polar orthorhombic HfO2 (space group 29) with cation-site Pb at 6.25% and compensating O vacancies on 3.12% of the O sublattice, zero stress, one Hf30Pb2O62 special quasirandom structure (SQS) by r²SCAN+rVV10 => effective coordination number of Pb 5.5, mean bond length of Pb 2.416 Å, effective coordination number of Hf 6.6, mean bond length of Hf 2.125 Å, effective coordination number of O 3.3, mean bond length of O 2.128 Å
monoclinic P21/c Hf0.5Zr0.5O2 with 3.12% cation-site Pb doping and 1.56% of O sites vacant for charge compensation, zero stress, one Zr16Hf15PbO63 special quasirandom structure (SQS) by r²SCAN+rVV10 => effective coordination number of Pb 5.5, mean bond length of Pb 2.397 Å, effective coordination number of Hf 6.7, mean bond length of Hf 2.125 Å, effective coordination number of Zr 6.6, mean bond length of Zr 2.140 Å